With r2SCAN+rVV10, we obtain for the reaction P-O + H2S → P-SH + H-O of one molecule with one P-O bond in BPSG with an atomic ratio B:P:Si = 3:2:14 (modeled as Si28B6P4O75) (single typical bond, r = 1.59 Å, nearest neighbors 4 O for the attacked P and 1 P + 1 Si for the leaving O, θ = 129° at that O, molecule alongside but not yet reacted) (remark: the glass is a bond-switching model) a distance from the attacked P to the leaving O of 1.59 Å, a distance from the attacked P to the molecule's S of 3.70 Å, a distance from the molecule's S to the transferred H of 1.34 Å and a distance from the leaving O to the transferred H of 4.03 Å.